Calculated properties

Q: What does PBE give for NiSi2 on Si, type B, doped to 3 × 10²⁰ cm⁻³?
A: The work of separation W_sep is 2.28 J/m², the depth of the Fermi level E_F inside the slab's energy bands is 0.00 eV and the log₁₀ ρ_c (p-type) is -9.06 Ω cm².

Q: What does DFT-PBEsol give for the TiN electrode on 1.8-nm-thick HfO2 and 0.7-nm-thick SiO2 with 1 Al and 1 Ti atoms in the capping plane plus 3 oxygen-plane and 4 contact-plane vacancies?
A: The work of separation W_sep is 9.36 J/m².